Relaxed structures from a DFT study of these cases:
- an O vacancy with added H near the interface of SiO2 on the polar faces of GaN
- an O vacancy near the interface of SiO2 on the polar faces of GaN

They can include metastable forms and reference structures, such as a clean host or a free molecule. Learned potentials proposed many of the starting structures, and made any amorphous part.

A periodic cell (Ga79H7N75O72Si33, charge +2, net moment 1 μB), relaxed in r2SCAN:
266
Lattice="11.4786 0 0 -0.4415 11.4701 0 0.483 -0.349 25.1699" pbc="T T T"
N 8.514 7.248 0.493
N 9.439 4.23 0.673
N 6.288 4.912 0.717
N 3.265 5.791 0.724
N 0.169 6.58 0.68
N 4.609 11.108 0.654
N 1.933 0.465 0.763
N 1.058 3.506 0.8
N 5.466 8.016 0.76
N 2.398 8.839 0.833
N 10.763 9.614 0.819
N 7.751 10.376 0.829
N 10.347 1.218 0.859
N 7.243 1.948 0.86
N 4.161 2.728 0.958
Ga 11.174 4.8 1.327
Ga 8.066 5.465 1.269
Ga 10.292 7.793 1.3
Ga 6.794 0.147 1.397
Ga 3.744 0.894 1.396
Ga 9.023 2.474 1.421
Ga 2.812 3.995 1.432
Ga 5.059 6.201 1.446
Ga 1.893 7.052 1.409
Ga 7.276 8.571 1.368
Ga 4.177 9.373 1.404
Ga 1.056 10.135 1.393
Ga 0.602 1.724 1.464
Ga 5.931 3.207 1.511
Ga 9.483 10.927 1.486
N 8.093 5.519 3.246
N 6.786 0.145 3.344
N 3.705 0.904 3.346
N 11.188 4.758 3.285
N 1.926 7.047 3.333
N 10.288 7.802 3.261
N 7.231 8.555 3.3
N 4.152 9.334 3.334
N 1.051 10.103 3.323
N 0.621 1.699 3.38
N 8.99 2.462 3.363
N 5.907 3.21 3.42
N 2.804 3.999 3.352
N 5.021 6.267 3.352
N 9.449 10.871 3.402
Ga 1.936 0.408 4.006
Ga 10.324 1.195 4.025
Ga 7.232 1.925 4.017
Ga 4.123 2.7 4.014
Ga 1.029 3.496 3.991
Ga 9.417 4.261 3.96
Ga 6.361 5.003 4.01
Ga 3.252 5.773 4.005
Ga 0.14 6.535 3.96
Ga 8.544 7.276 3.968
Ga 5.469 8.056 3.996
Ga 2.377 8.838 3.992
Ga 10.766 9.571 3.984
Ga 7.672 10.342 3.995
Ga 4.588 11.113 4.018
N 1.918 0.397 5.94
N 7.206 1.927 5.944
N 1.022 3.473 5.918
N 9.403 4.255 5.905
N 6.337 5.008 5.941
N 3.259 5.769 5.929
N 0.149 6.529 5.907
N 8.534 7.283 5.916
N 5.46 8.052 5.939
N 2.374 8.839 5.931
N 10.771 9.568 5.921
N 7.664 10.332 5.937
N 10.316 1.176 5.962
N 4.106 2.705 5.953
N 4.575 11.106 5.957
Ga 1.932 7.045 6.545
Ga 6.789 0.142 6.594
Ga 3.675 0.907 6.584
Ga 0.617 1.688 6.59
Ga 8.97 2.463 6.551
Ga 5.888 3.222 6.577
Ga 2.772 3.998 6.579
Ga 11.173 4.735 6.558
Ga 8.086 5.511 6.616
Ga 5.017 6.271 6.612
Ga 10.295 7.8 6.57
Ga 7.222 8.556 6.607
Ga 4.141 9.318 6.609
Ga 1.038 10.094 6.612
Ga 9.441 10.835 6.569
N 6.789 0.137 8.537
N 3.659 0.901 8.522
N 0.626 1.671 8.54
N 8.945 2.453 8.473
N 5.866 3.227 8.516
N 2.734 4.011 8.51
N 11.16 4.713 8.494
N 1.948 7.045 8.464
N 10.284 7.796 8.51
N 9.456 10.815 8.509
N 8.055 5.501 8.572
N 5.011 6.269 8.561
N 7.221 8.554 8.56
N 4.148 9.311 8.569
N 1.036 10.091 8.577
Ga 10.288 1.175 9.043
Ga 0.178 6.518 9.035
Ga 7.187 1.945 9.147
Ga 4.067 2.729 9.076
Ga 4.566 11.13 9.14
Ga 0.995 3.461 9.214
Ga 9.393 4.214 9.16
Ga 3.235 5.77 9.206
Ga 8.535 7.275 9.22
Ga 5.48 8.022 9.238
Ga 2.356 8.794 9.177
Ga 10.763 9.541 9.231
Ga 7.697 10.34 9.19
Ga 1.925 0.395 9.253
Ga 6.283 4.983 9.268
N 10.249 1.179 10.92
N 0.235 6.515 10.9
N 3.993 2.757 10.951
N 7.138 1.946 11.089
N 9.368 4.193 11.099
N 3.241 5.761 11.123
N 2.392 8.794 11.127
N 7.754 10.357 11.131
N 4.547 11.148 11.105
N 0.914 3.429 11.233
N 8.526 7.25 11.187
N 1.938 0.394 11.316
N 6.219 4.954 11.281
N 5.494 8.039 11.256
N 10.795 9.477 11.252
Ga 4.15 9.344 11.51
Ga 11.115 4.839 11.64
Ga 6.809 0.151 11.709
Ga 3.761 1.04 11.741
Ga 0.45 1.573 11.719
Ga 8.929 2.402 11.695
Ga 5.73 3.112 11.718
Ga 10.357 7.59 11.698
Ga 9.548 10.896 11.701
Ga 2.735 3.995 11.807
Ga 8.024 5.438 11.791
Ga 1.908 6.989 11.816
Ga 7.288 8.597 11.882
Ga 1.091 10.016 11.934
Ga 4.912 6.263 12.011
O 10.618 6.036 13.093
O 10.927 0.281 13.222
O 4.902 1.99 13.171
H 2.771 3.935 13.329
H 1.701 6.88 13.322
O 8.877 1.916 13.444
O 6.167 11.189 13.425
O 8.16 5.284 13.585
O 7.45 8.855 13.68
O 1.342 9.64 13.684
O 4.718 6.393 13.845
Si 9.774 0.867 14.274
Si 9.587 5.544 14.264
Si 7.064 10.261 14.386
Si 4.939 2.365 14.767
O 3.508 10.541 14.818
O 8.451 11.059 14.777
O 5.995 3.612 14.86
O 10.118 4.192 14.947
Si 2.302 9.434 14.941
O 3.013 7.991 15.067
Si 3.836 6.603 15.186
O 3.464 2.784 15.273
O 9.584 6.754 15.341
O 2.766 5.369 15.359
O 10.496 1.615 15.511
O 5.433 1.116 15.656
O 0.932 3.391 15.666
O 6.051 10.116 15.663
Si 4.704 10.998 15.823
Si 10.838 3.143 15.934
Si 2.452 3.88 15.899
O 7.252 5.835 16.042
Si 6.707 4.289 16.152
O 1.477 9.673 16.315
Si 8.426 6.909 16.441
O 4.649 6.683 16.638
O 8.124 8.5 16.623
O 7.866 3.295 16.674
O 10.395 9.96 16.802
O 5.561 4.339 17.309
O 4.143 10.764 17.329
Si 0.349 9.504 17.417
Si 8.919 9.664 17.424
O 10.302 3.321 17.478
O 2.616 3.866 17.492
O 7.96 10.946 17.634
Si 5.133 5.785 17.918
O 8.959 6.46 17.903
Si 8.761 3.176 18.025
O 0.226 7.962 17.966
O 0.81 10.483 18.681
Si 4.752 -0.108 18.797
O 8.488 1.784 18.791
O 6.441 6.308 18.784
Si 7.881 0.304 18.933
Si 2.572 4.655 18.872
O 3.862 1.223 19.029
O 1.246 5.603 18.994
O 3.914 5.572 18.978
O 9.318 9.227 18.952
O 6.282 0.277 19.081
O 8.286 4.305 19.1
Si 8.004 5.9 19.084
Si 0.78 7.126 19.235
O 2.188 7.921 19.545
O 3.771 10.155 19.805
O 2.521 3.46 19.966
Si 3.083 1.976 20.236
Si 0.609 11.082 20.159
Si 9.281 10.084 20.324
O 7.997 11.048 20.29
Si 2.809 9.072 20.429
O 1.812 0.966 20.529
O 8.521 6.552 20.474
O 11.173 7.153 20.477
O 10.552 11.085 20.567
O 1.369 9.864 21.122
Si 9.72 7.337 21.215
O 9.377 8.911 21.417
O 4.11 2.167 21.466
O 3.099 8.497 21.921
O 5.27 0.029 22.45
Si 1.751 9.067 22.65
Si 4.857 1.549 22.751
O 9.692 6.801 22.783
O 0.77 7.996 23.276
O 5 4.825 23.404
O 9.91 2.326 23.55
O 6.019 2.439 23.457
O 2.475 5.801 23.458
O 5.287 8.794 23.493
O 1.104 1.004 23.604
O 8.464 4.511 23.622
O 11.198 4.705 23.569
O 7.001 6.543 23.665
O 2.137 10.257 23.654
O 8.183 8.624 23.8
Ga 5.48 10.591 23.849
O 9.838 10.666 23.756
O 7.221 11.113 23.774
O 3.644 1.319 23.876
Ga 6.667 4.145 23.925
Ga 0.725 6.192 23.886
Si 8.569 7.056 23.925
Si 9.901 3.853 24.023
Ga 10.843 0.893 24.071
Si 2.409 0.33 24.187
Si 3.869 5.625 24.156
Si 5.773 7.486 24.204
Si 8.399 10.156 24.227
H 1.54 3.102 24.948
H 7.683 1.574 25.005
H 2.894 8.527 24.986
H 11.201 9.338 24.969
H 4.697 2.376 25.112

A periodic cell (Ga79H7N75O72Si33, charge +1), relaxed in r2SCAN:
266
Lattice="11.4786 0 0 -0.4415 11.4701 0 0.483 -0.349 25.1699" pbc="T T T"
N 8.564 7.149 0.47
N 5.582 8.04 0.648
N 4.606 11.1 0.644
N 9.495 4.191 0.732
N 6.31 4.909 0.695
N 0.189 6.565 0.732
N 1.929 0.429 0.765
N 10.353 1.173 0.848
N 3.252 5.751 0.791
N 2.432 8.808 0.819
N 10.773 9.576 0.821
N 7.768 10.354 0.849
N 7.267 1.943 0.876
N 1.055 3.457 0.874
N 4.171 2.685 0.986
Ga 8.087 5.409 1.327
Ga 5.02 6.246 1.313
Ga 10.317 7.753 1.314
Ga 4.227 9.324 1.326
Ga 6.791 0.134 1.384
Ga 3.744 0.863 1.4
Ga 9.05 2.432 1.444
Ga 2.833 3.996 1.435
Ga 11.234 4.788 1.38
Ga 1.959 7.011 1.39
Ga 7.339 8.52 1.358
Ga 1.087 10.084 1.373
Ga 0.608 1.689 1.47
Ga 5.934 3.199 1.488
Ga 9.501 10.889 1.483
N 6.809 0.129 3.342
N 11.214 4.741 3.333
N 8.121 5.488 3.276
N 5.059 6.266 3.291
N 1.945 7.037 3.349
N 10.306 7.782 3.281
N 7.277 8.53 3.295
N 4.191 9.309 3.29
N 1.075 10.079 3.316
N 3.722 0.876 3.355
N 0.635 1.671 3.394
N 9.019 2.437 3.382
N 5.932 3.198 3.409
N 2.829 3.967 3.388
N 9.476 10.85 3.405
Ga 1.954 0.382 3.999
Ga 10.349 1.168 4.035
Ga 7.25 1.911 4.009
Ga 4.147 2.68 4.001
Ga 1.063 3.47 3.998
Ga 9.448 4.234 3.98
Ga 6.361 4.999 3.986
Ga 3.291 5.763 3.958
Ga 0.177 6.526 3.966
Ga 8.572 7.254 3.979
Ga 5.498 8.031 3.96
Ga 2.416 8.816 3.964
Ga 10.795 9.551 3.979
Ga 7.697 10.322 3.98
Ga 4.611 11.081 3.992
N 1.942 0.384 5.944
N 7.237 1.916 5.946
N 1.048 3.457 5.937
N 9.427 4.236 5.927
N 6.363 4.997 5.933
N 3.295 5.764 5.909
N 0.176 6.521 5.921
N 8.56 7.266 5.929
N 5.492 8.043 5.921
N 2.408 8.832 5.92
N 10.796 9.558 5.925
N 7.694 10.32 5.933
N 4.605 11.09 5.944
N 10.342 1.161 5.978
N 4.143 2.689 5.951
Ga 2.812 3.995 6.546
Ga 1.967 7.035 6.524
Ga 6.817 0.129 6.579
Ga 3.708 0.894 6.559
Ga 0.643 1.674 6.592
Ga 8.998 2.445 6.562
Ga 5.919 3.213 6.566
Ga 11.198 4.729 6.551
Ga 8.108 5.496 6.616
Ga 5.045 6.266 6.592
Ga 10.322 7.789 6.569
Ga 7.246 8.545 6.596
Ga 4.173 9.305 6.59
Ga 1.07 10.076 6.595
Ga 9.466 10.823 6.572
N 6.82 0.132 8.529
N 3.694 0.899 8.505
N 8.98 2.439 8.496
N 5.903 3.223 8.513
N 2.78 4.017 8.485
N 11.18 4.72 8.493
N 1.976 7.042 8.455
N 10.307 7.794 8.512
N 9.481 10.816 8.52
N 0.654 1.67 8.561
N 8.084 5.492 8.582
N 5.046 6.269 8.551
N 7.248 8.55 8.557
N 4.178 9.305 8.56
N 1.065 10.082 8.568
Ga 0.205 6.524 9.028
Ga 10.315 1.162 9.073
Ga 7.214 1.935 9.149
Ga 4.101 2.727 9.054
Ga 4.598 11.125 9.119
Ga 1.969 0.379 9.214
Ga 1.04 3.491 9.159
Ga 9.422 4.205 9.168
Ga 3.271 5.776 9.186
Ga 8.56 7.273 9.217
Ga 5.509 8.021 9.23
Ga 2.388 8.79 9.167
Ga 10.788 9.539 9.225
Ga 7.72 10.333 9.191
Ga 6.309 4.981 9.261
N 4.027 2.761 10.932
N 0.258 6.525 10.9
N 10.311 1.17 10.98
N 7.17 1.939 11.096
N 9.399 4.179 11.117
N 3.276 5.78 11.106
N 2.419 8.805 11.123
N 7.772 10.357 11.13
N 4.571 11.155 11.08
N 0.972 3.49 11.176
N 8.549 7.253 11.191
N 10.818 9.474 11.225
N 1.977 0.397 11.306
N 6.241 4.959 11.283
N 5.519 8.045 11.254
Ga 0.56 1.658 11.53
Ga 4.179 9.356 11.503
Ga 11.139 4.856 11.636
Ga 6.829 0.142 11.716
Ga 3.8 1.045 11.726
Ga 8.961 2.385 11.733
Ga 5.762 3.113 11.707
Ga 10.382 7.603 11.689
Ga 9.558 10.864 11.749
Ga 2.787 4.019 11.782
Ga 8.049 5.439 11.787
Ga 1.938 7 11.806
Ga 7.308 8.602 11.893
Ga 1.095 10.015 11.919
Ga 4.935 6.279 12.011
O 10.636 6.033 13.105
O 4.904 1.995 13.164
H 2.796 3.935 13.304
H 1.738 6.865 13.31
O 10.71 -0.02 13.363
O 6.077 11.096 13.399
O 8.818 1.836 13.456
O 8.162 5.3 13.583
O 7.458 8.854 13.699
O 1.296 9.587 13.662
O 4.688 6.439 13.843
Si 9.659 0.766 14.333
Si 9.591 5.538 14.265
Si 6.961 10.219 14.422
Si 4.923 2.362 14.762
O 3.398 10.578 14.828
O 5.974 3.611 14.866
O 10.098 4.163 14.924
Si 2.227 9.434 14.946
O 8.229 11.101 14.964
O 2.967 8.006 15.117
Si 3.802 6.617 15.188
O 3.45 2.787 15.276
O 2.739 5.369 15.33
O 9.577 6.729 15.366
O 10.459 1.577 15.495
O 5.412 1.097 15.633
O 0.91 3.359 15.638
O 5.895 10.027 15.649
Si 4.612 10.994 15.827
Si 10.813 3.102 15.906
Si 2.421 3.882 15.883
O 7.232 5.826 16.049
Si 6.681 4.285 16.162
O 1.373 9.702 16.296
Si 8.406 6.899 16.451
O 4.623 6.67 16.638
O 8.075 8.485 16.622
O 7.839 3.286 16.675
O 10.294 10.012 16.812
O 5.534 4.332 17.318
O 4.062 10.816 17.34
Si 0.253 9.544 17.409
Si 8.825 9.676 17.43
O 10.281 3.299 17.454
O 2.56 3.907 17.477
O 7.815 10.914 17.661
Si 5.103 5.779 17.927
O 8.93 6.464 17.92
O 0.131 7.993 17.927
Si 8.746 3.163 18.017
O 0.714 10.508 18.681
Si 4.671 -0.045 18.806
O 8.472 1.77 18.78
O 6.417 6.287 18.797
Si 7.796 0.32 18.948
Si 2.508 4.696 18.86
O 3.763 1.275 19.025
O 3.872 5.582 18.974
O 1.197 5.665 18.968
O 9.234 9.245 18.959
O 6.197 0.367 19.088
O 8.279 4.293 19.095
Si 7.985 5.889 19.101
Si 0.721 7.188 19.201
O 2.122 8.007 19.465
O 3.714 10.214 19.807
O 2.417 3.503 19.948
Si 2.968 2.016 20.233
Si 0.528 11.094 20.172
Si 9.188 10.094 20.338
O 7.907 11.064 20.305
O 11.126 7.241 20.448
Si 2.743 9.119 20.403
O 1.689 1.012 20.497
O 8.513 6.52 20.499
O 10.47 11.074 20.587
O 1.334 9.912 21.125
Si 9.686 7.372 21.223
O 9.24 8.917 21.428
O 3.978 2.198 21.468
O 3.054 8.488 21.855
O 5.32 0.161 22.421
Si 4.784 1.641 22.747
Si 1.758 9.058 22.663
O 9.761 6.863 22.782
O 0.68 8.085 23.279
O 5.903 2.643 23.384
O 4.955 5.377 23.521
O 5.25 8.803 23.474
O 1.072 0.851 23.563
O 9.951 2.349 23.574
O 11.314 4.721 23.624
O 2.545 6.187 23.576
O 7.106 6.473 23.569
O 2.245 10.231 23.644
O 8.687 4.707 23.743
O 9.733 10.621 23.721
O 7.84 8.656 23.849
Ga 5.408 10.628 23.812
O 7.598 -0.264 23.866
O 3.634 1.281 23.892
Ga 0.799 6.265 23.931
Si 8.716 6.387 23.912
Ga 6.36 4.351 23.959
Ga 10.819 0.83 24.067
Si 10.07 3.842 24.117
Si 3.468 4.919 24.072
Si 6.379 7.874 24.082
Si 2.411 0.282 24.19
Si 8.296 10.169 24.251
H 7.72 1.57 25.022
H 1.662 3.149 25.021
H 2.948 8.399 24.971
H 11.213 9.268 24.967
H 4.626 2.373 25.14

A periodic cell (Ga79H7N75O72Si33, charge +2, net moment 1 μB), relaxed in r2SCAN:
266
Lattice="11.4786 0 0 -0.4415 11.4701 0 0.483 -0.349 25.1699" pbc="T T T"
N 2.334 8.822 0.429
N 8.502 7.113 0.454
N 5.533 8.069 0.597
N 4.582 11.123 0.605
N 9.418 4.159 0.72
N 6.27 4.898 0.693
N 3.255 5.795 0.665
N 0.149 6.478 0.698
N 1.892 0.459 0.786
N 10.321 1.175 0.847
N 1.039 3.474 0.807
N 10.732 9.557 0.782
N 7.741 10.358 0.843
N 7.21 1.93 0.881
N 4.129 2.726 0.945
Ga 10.288 7.722 1.249
Ga 4.113 9.335 1.204
Ga 8.047 5.396 1.349
Ga 5.036 6.258 1.312
Ga 1.89 7.065 1.3
Ga 1.045 10.098 1.322
Ga 6.765 0.121 1.409
Ga 3.702 0.895 1.378
Ga 2.791 4.017 1.406
Ga 11.168 4.739 1.384
Ga 7.311 8.528 1.357
Ga 0.572 1.705 1.465
Ga 8.996 2.4 1.456
Ga 5.892 3.192 1.506
Ga 9.482 10.886 1.484
N 1.912 7.046 3.245
N 10.268 7.768 3.222
N 4.119 9.306 3.182
N 6.765 0.118 3.339
N 3.687 0.888 3.321
N 2.786 3.988 3.332
N 11.166 4.721 3.314
N 8.076 5.48 3.274
N 5.013 6.269 3.251
N 7.232 8.525 3.275
N 1.04 10.069 3.258
N 0.596 1.678 3.378
N 8.97 2.425 3.381
N 5.885 3.197 3.407
N 9.441 10.842 3.394
Ga 3.243 5.774 3.939
Ga 0.136 6.519 3.922
Ga 5.441 8.047 3.922
Ga 2.37 8.817 3.93
Ga 1.917 0.379 3.971
Ga 10.312 1.163 4.033
Ga 7.202 1.903 4.017
Ga 4.098 2.686 3.997
Ga 1.024 3.47 3.993
Ga 9.402 4.221 3.986
Ga 6.317 4.998 3.988
Ga 8.538 7.251 3.964
Ga 10.759 9.535 3.95
Ga 7.661 10.318 3.98
Ga 4.555 11.073 3.962
N 1.903 0.375 5.907
N 7.185 1.911 5.937
N 4.09 2.689 5.933
N 1.013 3.455 5.913
N 9.386 4.234 5.915
N 6.314 4.999 5.916
N 3.248 5.76 5.873
N 0.141 6.514 5.872
N 8.523 7.266 5.902
N 5.443 8.044 5.876
N 2.366 8.824 5.876
N 10.762 9.547 5.889
N 7.651 10.317 5.917
N 4.556 11.082 5.908
N 10.302 1.155 5.962
Ga 11.164 4.721 6.544
Ga 1.923 7.032 6.507
Ga 6.767 0.121 6.572
Ga 3.662 0.887 6.556
Ga 0.609 1.668 6.579
Ga 8.952 2.441 6.551
Ga 5.868 3.211 6.563
Ga 2.764 3.991 6.558
Ga 8.065 5.497 6.605
Ga 4.997 6.268 6.58
Ga 10.288 7.783 6.552
Ga 7.203 8.54 6.578
Ga 4.127 9.303 6.575
Ga 1.029 10.074 6.582
Ga 9.431 10.811 6.556
N 1.937 7.035 8.427
N 6.773 0.126 8.517
N 3.65 0.89 8.496
N 0.616 1.659 8.524
N 8.931 2.441 8.468
N 5.852 3.219 8.498
N 2.726 4.002 8.489
N 11.15 4.703 8.477
N 4.998 6.264 8.53
N 10.274 7.786 8.491
N 7.207 8.545 8.53
N 4.137 9.303 8.535
N 1.026 10.08 8.548
N 9.445 10.8 8.493
N 8.04 5.494 8.556
Ga 10.278 1.162 9.029
Ga 0.17 6.509 9.015
Ga 7.171 1.935 9.137
Ga 4.056 2.717 9.065
Ga 9.381 4.207 9.146
Ga 2.346 8.784 9.149
Ga 4.552 11.12 9.127
Ga 1.917 0.385 9.237
Ga 0.985 3.45 9.2
Ga 3.224 5.763 9.183
Ga 8.521 7.271 9.205
Ga 5.468 8.017 9.214
Ga 10.756 9.531 9.218
Ga 7.683 10.33 9.174
Ga 6.269 4.974 9.251
N 10.238 1.173 10.902
N 3.988 2.748 10.942
N 0.227 6.51 10.878
N 7.126 1.944 11.078
N 9.358 4.194 11.083
N 3.23 5.757 11.1
N 2.381 8.788 11.093
N 7.744 10.355 11.115
N 4.537 11.142 11.098
N 0.903 3.422 11.217
N 8.514 7.256 11.171
N 5.488 8.04 11.225
N 10.791 9.474 11.242
N 1.931 0.394 11.288
N 6.212 4.948 11.258
Ga 4.136 9.335 11.492
Ga 11.106 4.835 11.627
Ga 6.801 0.147 11.703
Ga 3.753 1.037 11.743
Ga 0.437 1.562 11.716
Ga 8.921 2.401 11.677
Ga 5.72 3.107 11.723
Ga 10.35 7.584 11.685
Ga 9.54 10.894 11.69
Ga 2.724 3.99 11.793
Ga 8.014 5.441 11.777
Ga 1.9 6.988 11.794
Ga 7.276 8.602 11.884
Ga 1.093 10.019 11.915
Ga 4.909 6.263 11.975
O 10.613 6.045 13.074
O 10.939 0.303 13.2
O 4.883 2.013 13.192
H 2.757 3.931 13.314
H 1.69 6.914 13.302
O 8.899 1.948 13.432
O 6.177 11.249 13.431
O 8.152 5.327 13.571
O 7.42 8.899 13.678
O 1.419 9.718 13.661
O 4.756 6.422 13.796
Si 9.792 0.896 14.262
Si 9.579 5.572 14.256
Si 7.06 10.312 14.395
Si 4.935 2.392 14.797
O 8.469 11.089 14.761
O 6.01 3.626 14.876
O 10.096 4.217 14.944
Si 2.334 9.483 14.948
O 3.523 10.606 14.912
O 3.07 8.046 15.004
Si 3.879 6.653 15.136
O 3.469 2.85 15.301
O 2.792 5.437 15.295
O 9.601 6.79 15.327
O 10.533 1.65 15.484
O 0.938 3.467 15.646
O 5.417 1.162 15.721
O 6.073 10.184 15.691
Si 10.851 3.181 15.922
Si 2.455 3.97 15.884
Si 4.717 11.04 15.926
O 7.319 5.822 16.062
Si 6.728 4.292 16.172
O 1.475 9.663 16.3
Si 8.471 6.923 16.46
O 4.725 6.737 16.565
O 7.862 3.274 16.701
O 8.133 8.503 16.66
O 10.412 9.917 16.845
O 5.578 4.395 17.32
O 4.201 10.764 17.443
O 10.313 3.344 17.466
O 2.591 4.046 17.473
Si 0.403 9.601 17.471
Si 8.94 9.652 17.479
O 7.995 10.95 17.684
Si 5.194 5.876 17.877
O 9.037 6.479 17.917
Si 8.783 3.187 18.037
O 0.415 8.127 18.18
O 0.817 10.723 18.593
O 6.511 6.375 18.745
O 8.531 1.803 18.822
Si 4.803 -0.169 18.948
Si 2.635 4.815 18.865
O 3.966 5.747 18.928
Si 7.923 0.321 18.981
O 9.318 9.209 19.01
O 8.312 4.332 19.101
O 1.325 5.749 19.104
Si 8.056 5.934 19.085
O 6.327 0.307 19.157
O 3.862 1.13 19.19
Si 0.871 7.254 19.458
O 2.693 3.606 19.922
O 3.953 10.048 19.965
Si 1.102 -0.221 20.118
O 2.199 7.973 20.074
Si 3.028 2.068 20.224
O 8.049 11.082 20.339
O 1.6 1.292 20.381
Si 9.324 10.101 20.365
O 8.529 6.557 20.512
O 11.153 7.192 20.578
O 10.608 11.064 20.572
Si 2.772 9.293 20.758
O 1.579 10.307 21.087
Si 9.702 7.383 21.26
O 3.966 2.23 21.537
O 9.31 8.938 21.485
O 3.275 8.664 22.303
O 5.28 0.103 22.401
H 4.293 8.708 22.582
Si 4.767 1.589 22.747
O 9.73 6.835 22.828
O 4.969 5.008 23.346
O 5.371 8.881 23.374
O 5.933 2.49 23.463
O 11.104 4.596 23.541
O 2.302 5.049 23.499
O 7.039 6.492 23.544
O 1.071 7.716 23.492
O 1.057 1.01 23.628
O 9.743 2.243 23.611
O 8.516 4.639 23.721
O 7.674 -0.228 23.827
Si 2.332 8.628 23.82
O 2.032 10.215 23.757
O 9.792 10.586 23.755
Ga 5.487 10.754 23.842
O 3.618 1.245 23.901
Ga 0.769 5.943 23.919
Si 8.651 6.347 23.901
O 7.875 8.671 23.85
Ga 6.468 4.194 23.957
Ga 10.798 0.825 24.055
Si 9.903 3.74 24.113
Si 3.684 5.605 24.052
Si 6.438 7.914 24.076
Si 2.349 0.292 24.203
Si 8.336 10.18 24.251
H 11.14 9.3 24.935
H 7.682 1.548 25.027
H 1.53 3.104 24.953
H 4.661 2.368 25.101
